PBE0-D3(BJ)//ωB97X-D3(BJ) gives dissociative ionization of gas-phase SeO2F by electron impact to give SeOF⁺ + O + 2e⁻ (remark: not checked against measurements) a thermodynamic threshold energy at 0 K of 12.46 eV.
RPBE predicts that an interstitial oxygen impurity at the asymmetric Σ75 (3 -4 0)/(2 -11 10) grain boundary with 52.2° misorientation in NiAl (CsCl structure) (number 73 of 141 candidate sites, most stable first, ranked by a machine-learned force field, solute areal density 0.81 nm⁻²) (remark: not checked against measurements; it moved off that site as it relaxed; may depend on the cell's size) has an energy change on segregation from the most stable site in bulk NiAl (negative for binding) of -1.37 eV.
r²SCAN+rVV10 predicts that the band of the symmetric N-H stretch of NH2 bonded to Hf (one mode per cell) at the reacting site after the step O-HfCl3* + NH3 → O-HfCl2(NH2)* + HCl (earlier: HfCl4 binds at O-H and loses Cl as HCl) on α-cristobalite SiO2(101) surface with 4.9 single silanol groups per nm² (simulation cell of 1.6 nm²) (remark: such values missed their lab check in r2SCAN+rVV10; the product may have lower forms) has a harmonic frequency of 3477 cm⁻¹, a fundamental frequency in the Morse oscillator model of 3320 cm⁻¹ and a harmonic wavenumber after deuteration (H → D) of 2514 cm⁻¹.
r²SCAN+rVV10 predicts that an unsupported 4-cation-layer (100) slab cleaved from ferroelectric o-ZrO2 (Pca21) (P ∥ c, 2 × (O → 2 F) per face, 26 Å² cell) (remark: not checked against measurements) has an E_surf (mean of both faces, relative to the crystal and free HF and H2O at 0 K) of -1.10 J m⁻², a formation energy relative to bulk monoclinic P21/c and gas-phase HF and H2O at 0 K of -406.7 meV per cation, an energy of the uncleaved crystal above the bulk monoclinic phase (space group P21/c) of 34.8 meV per cation, a reaction energy relative to the bare film per O replaced by 2 F, consuming HF and releasing H2O (negative if favorable) of -2.599 eV, an absolute difference in E_vac between the top and bottom surfaces of 0.00 eV and a ΔIP vs. bare film (bulk VBM reference, mean of both surfaces) of 1.51 eV.
CCSD(T)//ωB97X-D3(BJ) gives the gas-phase ion-pair formation e⁻ + SbH(NHMe)2 → SbH(NHMe)⁻ + NHMe⁺ (rearranged) + e⁻ (remark: not checked against measurements) a thermodynamic threshold energy at 0 K of 7.32 eV.
harmonic transition-state theory on RPBE//rev-vdW-DF2 predicts that loss of one Cl atom from adsorbed AlHCl to the surface, forming AlH* and Cl*, on Al-terminated Al3Ti(110) has a base-10 logarithm of the forward reaction rate constant in s⁻¹ at 200 °C of 8.8, a base-10 logarithm of the forward reaction rate constant in s⁻¹ at 300 °C of 9.5, a base-10 logarithm of the forward reaction rate constant in s⁻¹ at 400 °C of 10.1 and a log₁₀(k_−1/s⁻¹), reverse step, per site with θ = 1 for each reacting adsorbate, T = 300 °C of 12.1.
dielectric-dependent range-separated hybrid r²SCAN predicts that an adatom of Sb on free-standing monolayer h-BN (remark: the conduction band edge is a weakly bound state; such values missed their lab check) has a (+1/0) charge transition level below the CBM of 6.01 eV and a (0/-1) charge transition level below the CBM of 1.44 eV.
rev-vdW-DF2 predicts that Rh(211) with adsorbed CO has a d(C_ads–Rh_surf), shortest of 2.01 angstrom and a d(C–O) in the adsorbate of 1.17 angstrom.